Calculated properties

* GeBrF3 (Cmc21), at 3 GPa: TASK (remark: doubtful) mh* (harmonic average over directions) 3.644 m_e
* Ba2BiKO5 (Immm), (010) plane strained biaxially by -1.5%, remaining dimensions unchanged: DFT (PBEsol) (remark: doubtful) mh* (harmonic average over directions) 1.707 m_e
* Cd2MgTe6Zn3 (Cm): vdW-DF-C09 mh* (harmonic average over directions) 0.215 m_e
* C15H10Se2 (P-1): r2SCAN+D3(BJ) (remark: doubtful) mh* (harmonic average over directions) 5.168 m_e
* AlMg2N4Sb (Pmn2_1), ε = +1.5% along [001], all other strain components zero: DFT (r2SCAN) mh* (harmonic average over directions) 1.405 m_e, strain energy 2.115 meV/atom, uniaxial normal stress (compression negative) 3.837 GPa
* BaO7Ti2Zr (C2): r2SCAN-L (remark: doubtful) mh* (harmonic average over directions) 3.166 m_e
* RbICl2 (P63/mmc): DFT (PBEsol) mh* (harmonic average over directions) 2.071 m_e
* Ag2CdS2Se2Si (C2), (001) in-plane biaxial strain of -1.6%: DFT (PBEsol) (remark: doubtful) mh* (harmonic average over directions) 0.981 m_e